Simulation summary

DD-r2SCAN gives S substituting for O in monoclinic InGaZnO<sub>4</sub> [P2/m, monoclinic] (with its cations ordered, on the O site with 2 Ga + 2 Zn neighbours at a mean 2.03 Å, net spin 0 μB at charge +2 and 1 μB at charge +1, in a metastable form at charge +2) (remark: one charge is never the lowest (negative U); a lower electronic state was found; one vibration describes it poorly; from an extrapolated curve; such barriers missed their lab check, and real ones can be far lower) a classical capture barrier from the configuration-coordinate curves (electron capture at charge +2) of 0.08 eV, a Marcus capture barrier (electron capture at charge +2) of 0.00 eV and a Marcus capture barrier (hole capture at charge +1) of 0.15 eV.
HISS predicts that In substituting for Si in 4H-SiC (on the hexagonal site of Si, net spin 1 μB at charge 0 and 0 μB at charge -1) (remark: from an extrapolated curve; such barriers missed their lab check, and real ones can be far lower) has a classical capture barrier from the configuration-coordinate curves (hole capture at charge -1) of 0.05 eV.
HSE06 predicts that C substituting for Si in alpha-quartz SiO<sub>2</sub> [P3<sub>2</sub>21, trigonal] (net spin 1 μB at charge -1 and 0 μB at charge -2) (remark: it has rearranged away from the named sites; one charge is never the lowest (negative U); the same atoms are lower as another defect; a lower electronic state was found; such barriers missed their lab check, and real ones can be far lower) has a classical capture barrier from the configuration-coordinate curves (electron capture at charge -1) of 0.33 eV and a Marcus capture barrier (electron capture at charge -1) of 0.29 eV.
HISS predicts that an interstitial Y atom in diamond cubic Si [Fd-3m, cubic] (net spin 1 μB at charge +2 and 2 μB at charge +1) (remark: the spin is unsure; from an extrapolated curve; such barriers missed their lab check, and real ones can be far lower) has a classical capture barrier from the configuration-coordinate curves (electron capture at charge +2) of 1.17 eV.